Formula; Space group; System; observed; Method; Remark; Result
kotoite-type cadmium orthoborate; -; -; -; DD-r²SCANH with spin-orbit coupling; -; DD-r2SCANH minimum direct gap minus fundamental gap 0.00 eV
Cs2Li2CuGaSe4; C222; -; -; DD-RSH-CAM with spin-orbit coupling; -; computed DD-RSH-CAM direct–fundamental gap difference Eg,dir − Eg 0.00 eV
ordered MoTe₁.₅Se₀.₅; P6₃/mmc, hexagonal; -; -; HSE; -; computed energy gap 1.19 eV
PbSc2Te4; R-3m; -; -; HSE06+D3; -; magnetic moment 0.00 μB/atom
W₄₂Tc₆Si₁₁; Pm, monoclinic; -; -; r²SCAN; -; magnetic moment 0.00 μB/atom
NiPt₄(001) surface; C2/m, monoclinic; slab: large; -; r²SCAN; -; "meta-GGA (r2SCAN) adsorption energy for *H -0.33 eV; meta-GGA (r2SCAN) adsorption energy for *S -1.26 eV; hydrogen adsorption energy minus sulfur adsorption energy with the r2SCAN meta-GGA functional 0.92 eV"
Rb₃Ba₁₀Cu₂Nb₁₅O₅₀; Pm, monoclinic; -; -; r²SCAN; -; formation energy -2.96 eV atom⁻¹
BiCu2SbS4; Pmn21; -; -; r²SCAN+rVV10; -; formation energy -0.35 eV atom⁻¹
Heusler YPd₂Sn(331) surface; -; -; -; r²SCAN; -; E_vac − EF 3.31 eV
Cs₈PbSn₃Te₁₂; C2, monoclinic; -; -; HSE06+D3; -; "computed minimum direct energy gap 1.28 eV; ρ_calc 5.45 g/cm³; formation energy with respect to competing phases 40 meV atom⁻¹"
digallium tritelluride; Imm2, orthorhombic; -; -; r²SCAN; -; bulk modulus 26 GPa
Ba₆Mg₁₉Al₄; F4̄3m, cubic; -; -; r²SCAN; -; "ρ_calc 2.72 g/cm³; formation energy with respect to competing phases 60 meV atom⁻¹; energy of cohesion 2.11 eV atom⁻¹; electronic density of states at the Fermi level N(EF) 0.56 per eV per atom"
PbCdI₄(101) surface; I4₁/a, tetragonal; -; -; r²SCAN+rVV10; perhaps lowered by a distortion; surface energy γ 0.19 J m-2
alpha-vanadium oxysulfate; -; -; VO(SO4) (phase not stated): formation enthalpy = -312.5 kcal/mol (298 K); r²SCAN+U+rVV10; -; formation energy -1.90 eV atom⁻¹
LaNi₂Zn₃; P6/mmm, hexagonal; -; -; RPBE; -; "ΔE_ads(NH₂) at the RPBE level -0.64 eV; RPBE adsorption energy difference ΔE_H − ΔE_NH₂ 0.15 eV"
Pr₂HoTaN₄; C2/c, monoclinic; -; -; GGA-PBEsol; -; "ρ_calc 10.07 g/cm³; formation energy with respect to competing phases 22 meV atom⁻¹; electronic density of states at the Fermi level N(EF) 0.26 per eV per atom"